1. (110)-oriented beta-mercury sulfide surface, 4.2 Å thick film: r2SCAN electron affinity (EA) 4.28 eV
2. (010)-oriented orthorhombic WGeSi surface in No. 63, 8.1 Å thick film: PW91 (remark: doubtful: it includes the strain energy of another functional's geometry) surface energy 1.73 J/m²
3. monoclinic FeCo$_{2}$Pt in No. 12: LDA (remark: doubtful) average DOS within approximately ±0.2 eV of the Fermi level 1.121 states/eV per atom, spin polarization near E$_{F}$ -43.28 %
4. hexagonal MoVS$_{4}$ in No. 187, bismuth dopant on a molybdenum site, 1 in every 4 substituted: vdW-DF average DOS within approximately ±0.4 eV of the Fermi level 0.471 states/eV per atom, spin polarization near E$_{F}$ -18.19 %, M$_{tot}$ per cell 2.716 Bohr magnetons, largest atomic spin magnetic moment 0.701 Bohr magnetons
5. (110)-oriented cubic NaAgO surface in No. 216, 8.1 Å thick film: SevenNet-l3i5 (machine-learned potential) surface energy 0.18 J/m²
6. rhombohedral HfZrCN in No. 160, sodium dopant on a hafnium site, 1 in every 7 substituted: vdW-DF-cx average DOS within approximately ±0.4 eV of the Fermi level 0.189 states/eV per atom
7. half-Heusler YNiSb: PBEsol computed E$_{gap}$ 0.31 eV
8. rhombohedral MgAg in No. 166, zinc dopant on a magnesium site, Zn doping level: 25%: PBEsol average DOS within approximately ±0.4 eV of the Fermi level 0.316 states/eV per atom
9. (11$\bar{2}$0)-oriented trigonal Ga$_{3}$AsSb$_{2}$ surface in No. 156, 4.2 Å thick film: PBEsol E$_{vac}$ − E$_{VBM}$ 4.96 eV
10. Cd4Hg2Se5S in P3m1: PBE mixing enthalpy with respect to P3m1 Cd$_{2}$HgS$_{3}$ and P3m1 Cd$_{2}$HgSe$_{3}$ 0.180 meV/atom
11. orthorhombic AuCu in No. 59: LDA average DOS within approximately ±0.2 eV of the Fermi level 0.272 states/eV per atom, mean Fermi velocity ⟨v$_{F}$⟩ 10.45 10⁵ m/s
12. tetrataenite (NiFe), neutral nickel vacancy, supercell of 32 atoms: PBEsol average DOS within approximately ±0.4 eV of the Fermi level 0.865 states/eV per atom, spin polarization near E$_{F}$ -28.95 %, M$_{tot}$ per cell 50.29 Bohr magnetons, largest atomic spin magnetic moment 2.577 Bohr magnetons